Simulation summary

| Crystal | Method | Remark | W_sep [J/m²] |
|---|---|---|---|
| Ca2Al2O5(010) covered by Au(111) | r2SCAN+rVV10 | this method failed a lab check: work of separation | 1.02 |
| BaZrN2(001) covered by MoSi2(001) | r2SCAN+rVV10 | this method failed a lab check: work of separation | 0.731 |